First-principles data

Compound  System  Method  Remark  Bonded Al–Al distance [Å]  Shortest Al(surface)–O(adsorbate) bond length [Å]  max. Al-O bond length (substrate-adsorbate) [Å]  Al–Cl(ads) bond length [Å]  Al–Mo(ads) bond length [Å]
clean Al(111) surface  surface Al atom (bonded to Al, and to 2 O, Cl and Mo of the adsorbate; 2.0 Å above the adsorbate-free surface's top heavy atom) beside the adsorbed product of the step MoO2Cl* → MoO2* + Cl* (earlier: MoO2Cl2 dissociates at its bond to Cl), 0.91 nm⁻² coverage  r2SCAN+rVV10  the product may have lower forms  2.87  1.73  1.74  2.09  2.66